Computed values

Q: What does DD-PBE0 on HSE06 geometries give for a carbon–silicon defect pair (C_O–Si_Hf) in monoclinic hafnia (charge +1, spin 1/2, on the O site with 4 Hf at a mean 2.20 Å, about C1 symmetry, nucleus: Si with 3 O at 1.64 to 1.67 Å and 1 C at 1.85 Å, part of the defect, 1.85 Å from the atom with the most spin) (remark: this charge is never the stable one)?
A: The net spin on the atom (in its Voronoi cell) is 0.024 electrons.

Q: What does r²SCAN on HSE06 geometries give for a silver substitutional (Ag_Si) in diamond cubic silicon (Fd-3m, cubic) (charge 0, spin 1/2, about Cs symmetry, nucleus: Si with 4 Si at 2.35 to 2.36 Å, 3.78 Å from the atom with the most spin, mean of 4 alike) (remark: not the lowest state that a search found; not HSE06's ground state; may be spin-contaminated; sensitive to the k-mesh)?
A: The net spin on the atom (in its Voronoi cell) is 0.033 electrons.

Task: estimate the PBEsol on HSE06 geometries result for interstitial Ir in α-quartz SiO2 (P3221) (charge +1, spin 1, about C2 symmetry, nucleus: Si with 4 O at 1.59 to 1.67 Å, 2.87 Å from the atom with the most spin, mean of 2 alike).
Answer: net spin on the atom (in its Voronoi cell) 0.000 electrons

Task: estimate the HSE06 result for a germanium–vacancy defect pair (Ge_Si–V_C) in 4H-silicon carbide (4H polytype, charge +1, spin 1/2, on the hexagonal site of Si and the quasi-cubic site of C, about Cs symmetry, nucleus: Si with 3 C at 1.85 to 1.90 Å, with the most spin, mean of 2 alike).
Answer: net spin on the atom (in its Voronoi cell) 0.162 electrons, net s spin on the atom (in its PAW sphere) 0.015 electrons, net p spin on the atom (in its PAW sphere) 0.051 electrons and net d spin on the atom (in its PAW sphere) 0.006 electrons

Q: What does r²SCAN on HSE06 geometries give for Cr on Si's site in β-Si3N4 (P63/m) (charge +1, spin 1/2, about Cs symmetry, nucleus: Si with 4 N at 1.72 to 1.76 Å, 2.96 Å from the atom with the most spin, mean of 2 alike)?
A: The net spin on the atom (in its Voronoi cell) is 0.008 electrons.

Task: estimate the DD-PBE0 on HSE06 geometries result for a vacancy of In next to a vacancy of P in zinc-blende InP (F-43m) (charge +1, spin 1/2, about Cs symmetry, nucleus: In with 4 P at 2.56 Å, 4.8 Å from the atom with the most spin).
Answer: net spin on the atom (in its Voronoi cell) -0.001 electrons